Relaxed structures from a DFT study of these cases:
- a 2-atom Fe cluster on α-cristobalite SiO2(101) with 2.4 OSiMe3 and 2.4 OH per nm²
- a single Fe adatom on α-cristobalite SiO2(101) with 2.4 OSiMe3 and 2.4 OH per nm²
- a 3-atom Fe cluster on α-cristobalite SiO2(101) with 2.4 OSiMe3 and 2.4 OH per nm²
- a 4-atom Fe cluster on α-cristobalite SiO2(101) with 2.4 OSiMe3 and 2.4 OH per nm²
- a 5-atom Fe cluster on α-cristobalite SiO2(101) with 2.4 OSiMe3 and 2.4 OH per nm²
- a 6-atom Fe cluster on α-cristobalite SiO2(101) with 2.4 OSiMe3 and 2.4 OH per nm²

They can include metastable forms and reference structures, such as a clean host or a free molecule. Learned potentials proposed many of the starting structures, and made any amorphous part.

A slab (C12Fe2H48O64Si36, net moment 6 μB), relaxed in rev-vdW-DF2 with the first 40 atoms held:
162
Lattice="12.8567 0 0 -2.0524 12.6918 0 0 0 30.6" pbc="T T F"
H 7.08 2.814 2
H 3.353 5.987 2
H -0.375 9.16 2
H 8.755 12.333 2
H 1.73 0.184 2.474
H 10.859 3.357 2.474
H 7.132 6.53 2.474
H 3.405 9.703 2.474
O 5.86 1.102 3.332
O 2.133 4.275 3.332
O 11.262 7.448 3.332
O 7.535 10.621 3.332
Si 6.589 2.542 3.355
Si 2.862 5.715 3.355
Si -0.866 8.888 3.355
Si 8.264 12.061 3.355
Si 2.254 0.294 3.843
O 9.266 0.518 3.774
Si 11.383 3.467 3.843
O 5.539 3.691 3.774
Si 7.656 6.64 3.843
O 1.812 6.864 3.774
Si 3.929 9.813 3.843
O 10.942 10.037 3.774
O 0 2.816 3.898
O 9.129 5.989 3.898
O 5.402 9.162 3.898
O 1.675 12.335 3.898
Si 5.232 0.017 4.345
O 2.383 1.84 4.29
Si 1.505 3.19 4.345
O 11.512 5.013 4.29
Si 10.634 6.363 4.345
O 7.785 8.186 4.29
Si 6.907 9.536 4.345
O 4.058 11.358 4.29
O 7.806 2.577 4.414
O 4.078 5.75 4.414
O 0.351 8.923 4.414
O 9.48 12.096 4.414
Si 9.105 1.719 4.854
O 10.42 2.671 4.894
Si 5.377 4.888 4.866
O 6.689 5.846 4.892
Si 1.648 8.064 4.854
O 2.964 9.014 4.892
Si 10.782 11.228 4.872
O -0.77 12.198 4.893
O 10.681 7.006 5.841
O 5.251 0.63 5.856
O 1.53 3.838 5.85
O 6.938 10.158 5.857
O 8.879 1.113 6.338
O 1.393 7.444 6.327
O 5.173 4.279 6.358
O 10.609 10.604 6.367
O 0.416 1.938 7.247
O 9.557 5.104 7.253
Si 10.216 6.591 7.34
O 5.821 8.249 7.275
O 2.072 11.417 7.295
Si 4.786 0.207 7.36
Si 1.086 3.422 7.356
Si 6.463 9.741 7.358
O 3.618 6.838 7.643
O 11.07 0.548 7.75
Si 9.569 1.175 7.803
O 7.358 3.724 7.795
Si 5.85 4.324 7.838
Si 2.138 7.497 7.767
O 3.673 1.263 7.902
O 9.1 7.636 7.884
O -0.108 10.026 7.917
Si -1.605 10.646 7.868
O 5.342 10.779 7.917
O -0.04 4.422 7.978
Si 12.566 0.883 8.25
Si 8.86 4.081 8.314
Si 5.067 7.215 8.284
O 2.295 9.014 8.324
O 6.061 0.292 8.364
O 9.716 2.697 8.363
O 2.341 3.46 8.381
O 5.944 5.85 8.411
O 11.484 6.647 8.354
O 7.704 9.802 8.403
Si 1.417 10.395 8.395
O -1.486 12.208 8.355
O 8.68 0.283 8.806
O 4.952 3.423 8.842
O 1.258 6.62 8.804
Si 3.586 2.541 8.902
Si -0.121 5.766 8.904
Si 8.949 8.891 8.918
O 10.294 9.81 8.874
Si 5.261 12.089 8.888
O -0.229 1.457 9.812
O 8.907 4.676 9.832
O 4.932 7.817 9.796
H 4.476 8.671 9.899
O 1.553 10.988 9.891
H 12.256 2.332 10.029
H 8.461 5.522 10.007
O 3.32 2.063 10.431
O 8.682 8.316 10.4
H 0.768 11.338 10.428
O 5.099 11.666 10.438
O -0.315 5.401 10.472
H -0.023 8.538 10.475
H 7.761 2.113 10.744
H 11.134 8.215 10.889
Fe 1.125 0.252 11.01
H 6.026 1.78 10.958
H 3.896 5.099 11.084
C -0.693 8.156 11.259
H 9.874 0.11 11.407
C 7.013 1.684 11.43
H 6.292 9.838 11.437
H 0.917 3.671 11.541
H 2.279 6.881 11.476
H 5.301 4.134 11.593
H 6.983 5.968 11.656
C 4.261 4.391 11.843
Si -0.151 6.451 11.791
Si 5.381 12.591 11.823
Si 3.25 2.817 11.944
Si 8.086 8.17 11.959
H 5.622 8.328 12.079
H -0.597 8.847 12.117
H 8.669 5.707 12.191
C 6.451 9.041 12.174
H 7.024 2.3 12.343
C 1.433 3.082 12.312
C 7.789 6.354 12.301
C 1.631 6.628 12.328
Fe -0.857 11.373 12.276
C 7.199 12.536 12.277
H 0.928 2.098 12.416
H 7.536 11.558 12.644
H 4.267 4.913 12.813
H 2.035 5.736 12.819
H 9.639 9.911 12.816
H 3.243 11.797 12.781
H 10.607 5.66 12.876
H 1.692 7.464 13.046
H 9.459 0.585 13.066
C 9.336 8.901 13.145
C 4.284 11.837 13.133
H 3.474 0.699 13.191
C 11.666 5.722 13.162
H 10.241 8.289 13.241
H 6.407 9.488 13.178
H 5.012 1.613 13.265
C 3.92 1.702 13.277
H 1.305 3.587 13.283
H 7.432 6.251 13.34
H 12.005 4.706 13.41
H 4.602 10.809 13.353
H 11.737 6.333 14.075
H 8.884 8.997 14.145
H 4.308 12.41 14.073
H 3.623 2.115 14.256

A slab (C12Fe3H48O64Si36, net moment 10 μB), relaxed in r2SCAN+rVV10 with the first 40 atoms held:
163
Lattice="12.8567 0 0 -2.0524 12.6918 0 0 0 30.6" pbc="T T F"
H 7.08 2.814 2
H 3.353 5.987 2
H -0.375 9.16 2
H 8.755 12.333 2
H 1.73 0.184 2.474
H 10.859 3.357 2.474
H 7.132 6.53 2.474
H 3.405 9.703 2.474
O 5.86 1.102 3.332
O 2.133 4.275 3.332
O 11.262 7.448 3.332
O 7.535 10.621 3.332
Si 6.589 2.542 3.355
Si 2.862 5.715 3.355
Si -0.866 8.888 3.355
Si 8.264 12.061 3.355
Si 2.254 0.294 3.843
O 9.266 0.518 3.774
Si 11.383 3.467 3.843
O 5.539 3.691 3.774
Si 7.656 6.64 3.843
O 1.812 6.864 3.774
Si 3.929 9.813 3.843
O 10.942 10.037 3.774
O 0 2.816 3.898
O 9.129 5.989 3.898
O 5.402 9.162 3.898
O 1.675 12.335 3.898
Si 5.232 0.017 4.345
O 2.383 1.84 4.29
Si 1.505 3.19 4.345
O 11.512 5.013 4.29
Si 10.634 6.363 4.345
O 7.785 8.186 4.29
Si 6.907 9.536 4.345
O 4.058 11.358 4.29
O 7.806 2.577 4.414
O 4.078 5.75 4.414
O 0.351 8.923 4.414
O 9.48 12.096 4.414
Si 9.105 1.724 4.834
Si 5.377 4.892 4.85
Si 1.647 8.067 4.838
Si 10.78 11.231 4.849
O 10.412 2.671 4.867
O 6.682 5.846 4.866
O 2.956 9.014 4.866
O -0.78 12.197 4.867
O 5.257 0.648 5.83
O 1.528 3.825 5.838
O 10.674 7.003 5.829
O 6.933 10.153 5.849
O 8.894 1.127 6.312
O 5.194 4.306 6.344
O 1.418 7.461 6.312
O 10.609 10.584 6.319
Si 4.774 0.267 7.327
O 0.366 2.031 7.319
Si 1.08 3.484 7.349
O 9.544 5.141 7.253
Si 10.196 6.619 7.32
O 5.773 8.307 7.278
Si 6.454 9.772 7.346
O 2.032 11.502 7.268
O 11.056 0.588 7.746
O 3.589 6.892 7.697
Si 9.565 1.211 7.772
O 3.7 1.36 7.832
O 7.346 3.793 7.822
Si 5.84 4.378 7.825
Si 2.125 7.571 7.756
O 9.089 7.672 7.839
Si -1.598 10.667 7.801
O 0.006 4.557 7.901
O -0.107 10.058 7.854
O 5.369 10.835 7.899
Si 12.555 0.893 8.231
O 2.299 9.098 8.241
O -1.492 12.237 8.201
O 6.047 0.321 8.315
O 9.703 2.733 8.298
Si 8.859 4.112 8.299
O 11.45 6.701 8.335
Si 5.049 7.266 8.284
Si 1.4 10.452 8.335
O 2.338 3.517 8.353
O 5.921 5.907 8.365
O 7.696 9.803 8.381
O 8.655 0.346 8.763
O 4.928 3.501 8.821
O 1.202 6.77 8.806
O 10.302 9.831 8.8
Si 5.251 12.147 8.844
Si 3.581 2.603 8.856
Si -0.13 5.857 8.854
Si 8.96 8.92 8.866
O 12.618 1.338 9.827
O 8.956 4.682 9.812
O 4.971 7.857 9.794
O 1.495 11.028 9.831
H 4.509 8.691 9.93
H 12.184 2.146 10.125
H 8.366 5.393 10.078
O 3.309 2.08 10.348
H 0.652 11.297 10.319
O -0.337 5.431 10.393
O 8.779 8.378 10.365
O 5.077 11.763 10.392
H 7.489 2.224 10.554
H -0.115 8.516 10.786
H 6.646 6.17 10.872
H 5.85 1.744 11
H 11.001 8.103 10.99
H 6.28 9.808 11.062
Fe -1.274 12.639 11.113
C 6.888 1.754 11.337
H 3.784 5.013 11.281
H 7.842 12.072 11.323
H 0.846 3.537 11.442
C -0.866 8.063 11.451
Fe -1.203 10.456 11.488
H 9.74 1.106 11.625
Si 7.511 0.034 11.709
H 5.182 4.048 11.746
H 2.079 6.904 11.678
Si -0.303 6.302 11.809
C 7.21 6.397 11.78
Si 7.95 8.11 11.786
C 9.371 0.123 11.929
Si 3.152 2.678 11.894
C 4.137 4.256 11.985
H 7.943 5.611 11.974
C 6.638 9.396 12.003
H 6.958 2.391 12.223
C 1.334 2.944 12.218
H 0.818 1.975 12.32
H -0.869 8.581 12.431
C 1.427 6.494 12.454
H 5.778 8.977 12.532
H 10.43 5.301 12.553
H 6.484 6.346 12.597
H 7.033 10.219 12.599
H 3.362 0.424 12.842
H 1.866 5.563 12.806
H 3.54 11.789 12.936
H 4.104 4.692 12.987
C 11.436 5.385 12.971
H 7.624 12.659 12.967
C 3.754 1.411 13.105
H 11.814 4.371 13.116
H 4.84 1.353 13.156
H 1.193 3.448 13.177
C 9.116 8.247 13.224
H 9.618 9.223 13.239
Fe -1.813 11.824 13.173
C 4.588 11.981 13.172
H 1.423 7.201 13.288
H 9.874 7.467 13.254
H 5.045 11.039 13.472
H 11.367 5.859 13.952
H 4.622 12.655 14.032
H 3.38 1.65 14.104
H 8.53 8.172 14.146

A slab (C12Fe3H48O64Si36, net moment 10 μB), relaxed in r2SCAN+rVV10 with the first 40 atoms held:
163
Lattice="12.8567 0 0 -2.0524 12.6918 0 0 0 30.6" pbc="T T F"
H 7.08 2.814 2
H 3.353 5.987 2
H -0.375 9.16 2
H 8.755 12.333 2
H 1.73 0.184 2.474
H 10.859 3.357 2.474
H 7.132 6.53 2.474
H 3.405 9.703 2.474
O 5.86 1.102 3.332
O 2.133 4.275 3.332
O 11.262 7.448 3.332
O 7.535 10.621 3.332
Si 6.589 2.542 3.355
Si 2.862 5.715 3.355
Si -0.866 8.888 3.355
Si 8.264 12.061 3.355
Si 2.254 0.294 3.843
O 9.266 0.518 3.774
Si 11.383 3.467 3.843
O 5.539 3.691 3.774
Si 7.656 6.64 3.843
O 1.812 6.864 3.774
Si 3.929 9.813 3.843
O 10.942 10.037 3.774
O 0 2.816 3.898
O 9.129 5.989 3.898
O 5.402 9.162 3.898
O 1.675 12.335 3.898
Si 5.232 0.017 4.345
O 2.383 1.84 4.29
Si 1.505 3.19 4.345
O 11.512 5.013 4.29
Si 10.634 6.363 4.345
O 7.785 8.186 4.29
Si 6.907 9.536 4.345
O 4.058 11.358 4.29
O 7.806 2.577 4.414
O 4.078 5.75 4.414
O 0.351 8.923 4.414
O 9.48 12.096 4.414
Si 9.104 1.724 4.832
Si 5.377 4.892 4.85
Si 1.648 8.067 4.838
O 10.412 2.671 4.867
O 6.682 5.846 4.866
O 2.956 9.014 4.866
Si 10.779 11.23 4.85
O -0.781 12.197 4.867
O 5.259 0.644 5.833
O 1.527 3.825 5.838
O 10.672 7.006 5.827
O 6.932 10.156 5.847
O 8.893 1.125 6.309
O 5.194 4.303 6.342
O 1.423 7.459 6.312
O 10.609 10.584 6.321
O 9.55 5.137 7.244
Si 4.778 0.263 7.33
O 0.376 2.025 7.319
Si 10.198 6.617 7.319
O 5.776 8.305 7.272
Si 6.455 9.771 7.344
O 2.033 11.499 7.27
Si 1.084 3.481 7.351
O 11.061 0.587 7.735
O 3.595 6.891 7.702
Si 9.569 1.208 7.766
O 3.705 1.356 7.837
O 7.351 3.788 7.813
Si 5.846 4.374 7.821
Si 2.13 7.569 7.758
O 9.089 7.663 7.848
Si -1.6 10.663 7.805
O 0.008 4.548 7.911
O -0.108 10.056 7.858
O 5.371 10.831 7.902
Si 12.556 0.891 8.23
O 2.3 9.096 8.242
O -1.495 12.232 8.21
O 6.051 0.315 8.32
O 9.709 2.73 8.291
O 2.346 3.516 8.349
Si 8.864 4.108 8.29
O 11.455 6.698 8.329
Si 5.059 7.263 8.281
Si 1.401 10.449 8.338
O 5.929 5.903 8.359
O 7.699 9.803 8.375
O 8.661 0.343 8.758
O 4.936 3.498 8.82
O 1.206 6.764 8.805
O 10.302 9.823 8.803
Si 5.259 12.145 8.847
Si 3.587 2.602 8.857
Si -0.128 5.855 8.855
Si 8.957 8.917 8.869
O 12.609 1.342 9.825
O 8.963 4.679 9.802
O 4.995 7.852 9.793
O 1.497 11.022 9.834
H 4.572 8.705 9.932
H 12.198 2.166 10.112
H 8.377 5.395 10.066
H 0.656 11.307 10.318
O 3.312 2.085 10.351
O -0.34 5.442 10.397
O 8.757 8.381 10.368
O 5.095 11.757 10.395
H 7.509 2.217 10.597
H -0.118 8.534 10.77
H 6.669 6.121 10.921
H 5.852 1.745 10.98
H 11.001 8.122 10.992
H 6.351 9.888 11.118
Fe -1.269 12.656 11.116
H 3.791 5.029 11.247
H 9.779 0.744 11.255
C 6.876 1.745 11.354
H 0.846 3.562 11.428
C -0.862 8.082 11.444
Fe -1.189 10.476 11.503
Si 7.475 0.018 11.733
H 5.183 4.066 11.733
H 2.085 6.923 11.658
Si -0.296 6.323 11.806
C 7.262 6.357 11.809
Si 7.942 8.094 11.794
Si 3.151 2.702 11.89
C 9.315 0.127 12.029
C 4.138 4.28 11.964
H 8.02 5.587 11.972
C 6.561 9.312 12.018
H 7.78 11.858 12.03
H 6.917 2.376 12.247
C 1.333 2.97 12.206
H 0.817 2.001 12.309
H 5.64 8.802 12.308
C 1.437 6.519 12.44
H -0.855 8.602 12.423
H 10.438 5.339 12.575
H 6.569 6.287 12.653
H 1.877 5.591 12.797
H 6.82 10.015 12.81
H 3.339 0.467 12.884
H 3.451 11.787 12.874
H 9.516 0.606 12.992
H 4.101 4.731 12.959
C 11.447 5.422 12.984
C 3.749 1.454 13.122
H 11.82 4.407 13.137
C 4.496 11.942 13.149
H 4.833 1.381 13.164
H 1.188 3.477 13.164
H 9.902 7.539 13.249
C 9.116 8.291 13.22
H 9.585 9.283 13.219
Fe -1.766 11.852 13.193
H 1.439 7.233 13.269
H 4.915 10.974 13.422
H 11.388 5.906 13.961
H 4.521 12.58 14.036
H 3.387 1.722 14.119
H 8.543 8.204 14.149

A slab (C12Fe3H48O64Si36, net moment 10 μB), relaxed in r2SCAN+rVV10 with the first 40 atoms held:
163
Lattice="12.8567 0 0 -2.0524 12.6918 0 0 0 30.6" pbc="T T F"
H 7.08 2.814 2
H 3.353 5.987 2
H -0.375 9.16 2
H 8.755 12.333 2
H 1.73 0.184 2.474
H 10.859 3.357 2.474
H 7.132 6.53 2.474
H 3.405 9.703 2.474
O 5.86 1.102 3.332
O 2.133 4.275 3.332
O 11.262 7.448 3.332
O 7.535 10.621 3.332
Si 6.589 2.542 3.355
Si 2.862 5.715 3.355
Si -0.866 8.888 3.355
Si 8.264 12.061 3.355
Si 2.254 0.294 3.843
O 9.266 0.518 3.774
Si 11.383 3.467 3.843
O 5.539 3.691 3.774
Si 7.656 6.64 3.843
O 1.812 6.864 3.774
Si 3.929 9.813 3.843
O 10.942 10.037 3.774
O 0 2.816 3.898
O 9.129 5.989 3.898
O 5.402 9.162 3.898
O 1.675 12.335 3.898
Si 5.232 0.017 4.345
O 2.383 1.84 4.29
Si 1.505 3.19 4.345
O 11.512 5.013 4.29
Si 10.634 6.363 4.345
O 7.785 8.186 4.29
Si 6.907 9.536 4.345
O 4.058 11.358 4.29
O 7.806 2.577 4.414
O 4.078 5.75 4.414
O 0.351 8.923 4.414
O 9.48 12.096 4.414
Si 9.103 1.723 4.835
Si 5.377 4.892 4.847
Si 1.648 8.067 4.84
O 10.412 2.67 4.869
O 6.682 5.846 4.867
O 2.956 9.015 4.867
Si 10.78 11.232 4.854
O -0.779 12.198 4.87
O 5.258 0.644 5.834
O 1.525 3.813 5.845
O 10.671 7.006 5.828
O 6.943 10.163 5.84
O 8.886 1.125 6.314
O 5.187 4.296 6.334
O 1.427 7.461 6.316
O 10.611 10.615 6.34
O 9.626 5.091 7.25
O 5.851 8.255 7.246
Si 4.813 0.224 7.332
O 0.468 1.954 7.336
Si 10.247 6.584 7.328
Si 6.494 9.736 7.334
O 2.085 11.45 7.257
Si 1.133 3.434 7.365
O 11.088 0.592 7.688
O 7.388 3.777 7.732
O 3.637 6.896 7.656
Si 9.581 1.178 7.763
Si 5.879 4.345 7.795
Si 2.158 7.536 7.753
Si -1.602 10.645 7.828
O 3.728 1.281 7.89
O 9.13 7.598 7.901
O -0.097 10.07 7.855
O 5.387 10.762 7.912
O 0.034 4.452 7.971
Si 12.566 0.873 8.243
O 6.106 0.279 8.296
O 9.7 2.687 8.335
O 2.418 3.487 8.332
Si 8.881 4.082 8.275
O 11.533 6.661 8.297
Si 5.101 7.234 8.255
O 2.288 9.055 8.283
O 7.751 9.782 8.343
Si 1.418 10.426 8.328
O -1.525 12.189 8.34
O 5.949 5.863 8.364
O 8.714 0.263 8.752
O 5.011 3.429 8.792
O 1.278 6.668 8.785
O 10.326 9.778 8.818
Si 5.292 12.088 8.839
Si 3.645 2.565 8.867
Si -0.081 5.8 8.869
Si 8.978 8.88 8.887
O 12.537 1.37 9.83
O 8.915 4.664 9.786
O 5.029 7.836 9.76
O 1.536 11.018 9.819
H 4.628 8.702 9.892
H 8.405 5.452 9.996
H 12.117 2.204 10.072
H 0.795 11.472 10.281
O 3.389 2.107 10.382
O -0.308 5.44 10.42
O 8.703 8.374 10.378
O 5.098 11.691 10.38
H 7.598 2.101 10.601
H -0.091 8.588 10.603
H 5.893 1.761 10.911
H 11.071 8.19 10.914
H 3.881 5.115 11.054
Fe 0.516 0.102 11.266
C 6.896 1.689 11.332
H 6.822 6.064 11.284
C -0.779 8.132 11.321
H 6.337 9.892 11.307
H 9.764 0.333 11.411
H 0.938 3.676 11.389
H 2.183 6.963 11.517
H 5.279 4.171 11.569
C 4.242 4.414 11.811
Si -0.208 6.419 11.774
Si 5.307 12.625 11.755
Si 3.243 2.84 11.873
Si 8.021 8.144 11.876
H 8.382 5.651 12.049
C 7.546 6.352 12.054
H 5.601 8.517 12.126
C 6.48 9.162 12.103
H 6.946 2.331 12.216
C 1.432 3.115 12.183
H -0.761 8.749 12.232
C 7.106 12.643 12.239
H 0.92 2.144 12.313
C 1.552 6.625 12.343
Fe -0.515 11.178 12.341
H 7.509 11.668 12.514
H 10.55 5.527 12.715
H 3.174 11.833 12.675
H 4.237 4.934 12.772
H 1.995 5.726 12.762
H 7.032 6.229 13.012
H 9.67 9.624 12.989
H 6.527 9.703 13.05
C 4.206 11.849 13.034
H 9.315 0.622 13.088
H 3.378 0.739 13.133
H 1.278 3.647 13.125
C 11.584 5.6 13.057
H 1.58 7.403 13.113
H 4.937 1.583 13.208
C 3.858 1.719 13.215
H 10.098 7.93 13.243
C 9.26 8.623 13.176
H 4.51 10.817 13.217
H 11.936 4.585 13.251
Fe 10.645 12.297 13.361
H 11.592 6.145 14.003
H 4.227 12.383 13.986
H 3.575 2.139 14.184
H 8.768 8.646 14.152

A slab (C12Fe3H48O64Si36, net moment 8 μB), relaxed in r2SCAN+rVV10 with the first 40 atoms held:
163
Lattice="12.8567 0 0 -2.0524 12.6918 0 0 0 30.6" pbc="T T F"
H 7.08 2.814 2
H 3.353 5.987 2
H -0.375 9.16 2
H 8.755 12.333 2
H 1.73 0.184 2.474
H 10.859 3.357 2.474
H 7.132 6.53 2.474
H 3.405 9.703 2.474
O 5.86 1.102 3.332
O 2.133 4.275 3.332
O 11.262 7.448 3.332
O 7.535 10.621 3.332
Si 6.589 2.542 3.355
Si 2.862 5.715 3.355
Si -0.866 8.888 3.355
Si 8.264 12.061 3.355
Si 2.254 0.294 3.843
O 9.266 0.518 3.774
Si 11.383 3.467 3.843
O 5.539 3.691 3.774
Si 7.656 6.64 3.843
O 1.812 6.864 3.774
Si 3.929 9.813 3.843
O 10.942 10.037 3.774
O 0 2.816 3.898
O 9.129 5.989 3.898
O 5.402 9.162 3.898
O 1.675 12.335 3.898
Si 5.232 0.017 4.345
O 2.383 1.84 4.29
Si 1.505 3.19 4.345
O 11.512 5.013 4.29
Si 10.634 6.363 4.345
O 7.785 8.186 4.29
Si 6.907 9.536 4.345
O 4.058 11.358 4.29
O 7.806 2.577 4.414
O 4.078 5.75 4.414
O 0.351 8.923 4.414
O 9.48 12.096 4.414
Si 9.105 1.726 4.829
Si 1.652 8.064 4.844
Si 10.771 11.236 4.846
O 10.413 2.671 4.866
Si 5.375 4.89 4.851
O 6.682 5.84 4.864
O 2.95 9.026 4.866
O -0.772 12.182 4.868
O 5.298 0.626 5.845
O 1.543 3.808 5.844
O 10.686 6.99 5.833
O 6.927 10.153 5.851
O 8.882 1.134 6.304
O 5.172 4.281 6.333
O 1.482 7.442 6.32
O 10.497 10.656 6.326
O 9.529 5.083 7.188
O 5.836 8.246 7.241
Si 4.824 0.229 7.333
O 0.481 1.889 7.255
Si 1.104 3.38 7.336
Si 10.207 6.548 7.309
O 2.047 11.476 7.254
Si 6.487 9.716 7.35
O -0.183 10.084 7.637
O 11.085 0.592 7.667
Si 9.594 1.195 7.743
O 7.333 3.727 7.771
Si 5.84 4.349 7.807
O 3.624 6.961 7.846
Si 2.122 7.529 7.804
Si -1.679 10.673 7.787
O 3.743 1.3 7.861
O -0.022 4.387 7.912
O 9.112 7.594 7.858
O 5.404 10.76 7.96
Si 1.284 10.424 8.203
Si 12.556 0.895 8.265
O 9.686 2.705 8.32
Si 8.835 4.081 8.257
O 5.953 5.867 8.333
O 11.459 6.561 8.326
Si 5.135 7.275 8.346
O 2.121 9.068 8.302
O 6.063 0.223 8.372
O 2.353 3.449 8.355
O 7.747 9.758 8.364
O -1.557 12.183 8.373
O 8.699 0.292 8.719
O 4.939 3.473 8.824
Si -0.126 5.711 8.841
O 1.207 6.614 8.758
O 10.327 9.761 8.804
Si 3.606 2.564 8.867
Si 8.986 8.852 8.869
Si 5.312 12.09 8.862
O 8.895 4.714 9.749
O 1.103 11.087 9.714
O 12.501 1.513 9.764
O 5.271 7.949 9.791
H 0.795 12.004 9.752
H 12.185 2.415 9.88
H 8.383 5.511 9.921
H 7.554 2.237 10.202
O 3.35 1.99 10.34
O -0.299 5.284 10.387
H 4.465 8.122 10.448
O 8.783 8.306 10.361
O 5.257 11.817 10.474
H 0.021 8.373 10.572
H 10.085 0.812 10.913
H 11.17 8.031 10.922
H 6.023 1.865 10.985
C 7.103 1.902 11.136
H 6.668 9.98 11.069
H 6.654 6.239 11.233
C -0.673 7.971 11.318
Fe 2.136 10.255 11.313
H 2.27 6.599 11.431
Fe 4.348 10.041 11.371
H 1.012 3.479 11.571
Si 7.78 0.256 11.666
Si -0.164 6.239 11.748
C 9.636 0.336 11.785
H 7.316 2.669 11.886
Si 8.077 8.166 11.854
H 8.044 12.046 11.903
H 0.549 1.839 12.011
Si 3.008 2.058 11.961
C 7.368 6.455 12.033
C 6.75 9.461 12.027
H 8.132 5.674 12.06
Fe 3.01 8.35 12.089
C 1.261 2.638 12.22
H 4.351 4.134 12.184
H -0.599 8.621 12.193
H 0.302 12.389 12.229
C 1.633 6.302 12.299
H 5.783 8.962 12.29
H 2.074 12.532 12.3
C 3.179 0.317 12.6
H 9.906 0.933 12.663
H 2.027 5.355 12.669
H 10.59 5.385 12.702
C 4.195 3.236 12.789
H 6.985 10.185 12.807
H 5.173 2.786 12.963
C 11.63 5.425 13.037
H 6.813 6.399 12.974
H 9.837 9.451 13.025
H 1.701 7.031 13.128
H 11.961 4.399 13.207
H 10.133 7.72 13.207
C 9.355 8.481 13.17
H 4.474 11.391 13.21
H 1.126 2.956 13.257
C 4.989 12.366 13.277
H 6.287 0.382 13.63
H 3.133 0.281 13.692
H 3.798 3.551 13.757
H 11.663 5.955 13.991
H 8.858 8.5 14.144
H 5.756 12.282 14.051

A slab (C12Fe3H48O64Si36, net moment 10 μB), relaxed in r2SCAN+rVV10 with the first 40 atoms held:
163
Lattice="12.8567 0 0 -2.0524 12.6918 0 0 0 30.6" pbc="T T F"
H 7.08 2.814 2
H 3.353 5.987 2
H -0.375 9.16 2
H 8.755 12.333 2
H 1.73 0.184 2.474
H 10.859 3.357 2.474
H 7.132 6.53 2.474
H 3.405 9.703 2.474
O 5.86 1.102 3.332
O 2.133 4.275 3.332
O 11.262 7.448 3.332
O 7.535 10.621 3.332
Si 6.589 2.542 3.355
Si 2.862 5.715 3.355
Si -0.866 8.888 3.355
Si 8.264 12.061 3.355
Si 2.254 0.294 3.843
O 9.266 0.518 3.774
Si 11.383 3.467 3.843
O 5.539 3.691 3.774
Si 7.656 6.64 3.843
O 1.812 6.864 3.774
Si 3.929 9.813 3.843
O 10.942 10.037 3.774
O 0 2.816 3.898
O 9.129 5.989 3.898
O 5.402 9.162 3.898
O 1.675 12.335 3.898
Si 5.232 0.017 4.345
O 2.383 1.84 4.29
Si 1.505 3.19 4.345
O 11.512 5.013 4.29
Si 10.634 6.363 4.345
O 7.785 8.186 4.29
Si 6.907 9.536 4.345
O 4.058 11.358 4.29
O 7.806 2.577 4.414
O 4.078 5.75 4.414
O 0.351 8.923 4.414
O 9.48 12.096 4.414
Si 9.106 1.724 4.834
Si 5.377 4.892 4.85
Si 1.647 8.067 4.837
Si 10.779 11.23 4.849
O 10.412 2.673 4.866
O 6.681 5.846 4.865
O 2.956 9.014 4.865
O -0.781 12.197 4.867
O 5.255 0.65 5.829
O 1.532 3.83 5.835
O 10.675 7.002 5.829
O 6.929 10.152 5.849
O 8.903 1.128 6.314
O 5.194 4.308 6.344
O 1.416 7.462 6.31
O 10.608 10.579 6.319
Si 4.765 0.264 7.322
O 0.34 2.039 7.29
Si 1.067 3.485 7.34
O 9.522 5.156 7.256
Si 10.191 6.627 7.32
O 5.773 8.31 7.289
Si 6.45 9.777 7.349
O 2.027 11.498 7.254
O 3.585 6.895 7.7
O 11.048 0.593 7.782
Si 9.559 1.219 7.78
O 3.688 1.354 7.829
O 7.333 3.793 7.839
Si 5.828 4.379 7.83
Si 2.121 7.573 7.756
O 9.096 7.695 7.833
Si -1.598 10.676 7.799
O -0.002 4.561 7.892
O -0.111 10.059 7.863
O 5.366 10.84 7.901
Si 12.557 0.903 8.225
O 2.294 9.099 8.241
O -1.484 12.251 8.175
O 6.033 0.318 8.316
O 9.695 2.744 8.297
Si 8.847 4.12 8.304
O 11.442 6.699 8.338
Si 5.043 7.268 8.29
Si 1.4 10.457 8.333
O 2.315 3.501 8.356
O 5.91 5.906 8.373
O 7.694 9.816 8.381
O 8.637 0.36 8.764
O 4.908 3.501 8.818
O 1.195 6.771 8.803
O 10.298 9.856 8.813
Si 5.241 12.153 8.845
Si 3.566 2.595 8.853
Si -0.135 5.857 8.85
Si 8.96 8.937 8.865
O -0.185 1.352 9.815
O 8.952 4.69 9.816
O 4.962 7.859 9.8
O 1.504 11.049 9.82
H 4.504 8.695 9.933
H 12.219 2.14 10.137
H 8.368 5.407 10.081
O 3.295 2.072 10.347
H 0.652 11.292 10.326
O -0.338 5.428 10.39
O 8.775 8.386 10.36
O 5.07 11.771 10.394
H 7.466 2.229 10.535
H -0.15 8.508 10.717
H 6.645 6.18 10.877
H 5.835 1.751 11.005
H 10.974 8.093 10.967
H 6.291 9.826 11.047
Fe -1.174 12.662 11.077
C 6.876 1.765 11.329
H 3.745 5.016 11.257
H 7.836 12.084 11.32
C -0.885 8.069 11.41
Fe -1.227 10.465 11.407
H 0.826 3.532 11.452
H 9.733 1.122 11.596
Si 7.506 0.049 11.705
H 5.155 4.068 11.723
H 2.067 6.922 11.684
Si -0.316 6.316 11.796
C 7.207 6.411 11.785
Si 7.947 8.124 11.784
C 9.366 0.143 11.917
Si 3.138 2.68 11.89
C 4.109 4.268 11.966
H 7.939 5.624 11.983
C 6.633 9.41 11.992
H 6.956 2.411 12.209
C 1.319 2.932 12.219
H 0.803 1.961 12.314
H -0.873 8.617 12.374
C 1.409 6.509 12.453
H 5.764 8.991 12.504
H 10.411 5.332 12.553
H 6.48 6.365 12.6
H 7.021 10.23 12.597
H 1.843 5.576 12.802
H 3.362 0.436 12.859
H 3.547 11.799 12.948
H 9.675 0.004 12.956
H 4.077 4.712 12.964
C 11.42 5.41 12.963
C 3.755 1.428 13.107
H 4.841 1.372 13.146
H 11.793 4.393 13.108
Fe -1.9 11.827 13.072
H 1.178 3.425 13.185
C 9.114 8.271 13.22
H 9.607 9.251 13.228
C 4.594 12.003 13.178
H 1.401 7.212 13.291
H 9.88 7.498 13.251
H 5.06 11.068 13.488
H 11.361 5.886 13.944
H 4.625 12.687 14.03
H 3.392 1.677 14.108
H 8.531 8.194 14.143
